crystal; space group; system; experimental value; theory; remark; surface formation energy [J/m²]
(1 1 1) delta′-LiAl₃ surface; Pm3̄m, no. 221; 16.3 Å thick; -; PBE+D3(BJ); doubtful: it includes the strain energy of another functional's geometry; 1.14
(0 0 1) orthorhombic Cu2 Ni1 Sn1 surface; Cmcm, no. 63; 8.6 Å thick; -; MACE-MPA-0 (machine-learned potential); -; 0.96
(0 0 1) monoclinic Ni2 Pt1 surface; P2/m, no. 10; 12.5 Å thick; -; DFT (PBEsol); -; 1.79
(0001) Na3As-type Na₃Sb surface; -; 18.9 Å thick; -; MACE-MPA-0 (machine-learned potential); -; 0.25
(112̄0) trigonal ordered Ga₀.₅Al₀.₅As surface; P3m1, no. 156; 4.0 Å thick; -; DFT (PBEsol); -; 0.59
In3GaSb4; Cm; (010) surface, 6.9 Å film; -; DFT (LDA); doubtful: it includes the strain energy of another functional's geometry; 0.54
(1 1 0) In1 P1 surface; -; 4.2 Å thick; surface energy 0.86 J/m² (single crystal, (110) face, indentation bend fracture); DFT (PBEsol); -; 0.56
(0 0 1) FeB-type HfSi surface; -; 5.2 Å thick; -; revPBE; doubtful: it includes the strain energy of another functional's geometry; 2.18
(1 1 0) tetragonal Nb1 P1 surface; I4₁md, no. 109; 8.3 Å thick; -; SCAN; doubtful: it includes the strain energy of another functional's geometry; 2.28
B6P; R-3m; (0001) surface, 7.9 Å film; -; DFT (LDA); doubtful: it includes the strain energy of another functional's geometry; 3.05
TiB; Pnma; (001) surface, 9.1 Å film; -; DFT (PBE); doubtful: it includes the strain energy of another functional's geometry; 3.10
(1 0 1) tetragonal Pb4 Pt1 surface; P4/nbm, no. 125; 4.4 Å thick; -; r2SCAN+SOC; doubtful: it includes the strain energy of another functional's geometry; 0.37
(0 1 0) monoclinic Cu2 S3 Sn1 surface; Cc, no. 9; 17.1 Å thick; -; DFT (PBEsol); -; 0.51
(101̄0) rhombohedral ordered Sc₀.₅In₀.₅N surface; R3̄m, no. 166; 4.7 Å thick; -; DFT (PBEsol); -; 2.47
(101̄0) hcp Al surface; -; 9.9 Å thick; Al (Fm-3m): mean surface energy 0.98 J/m² (crystal-vapor); EAM (force field); -; 0.69
(1 0 1) tetragonal Bi1 O2 Y2 surface; I4/mmm, no. 139; 7.4 Å thick; -; DFT (PBEsol); -; 1.01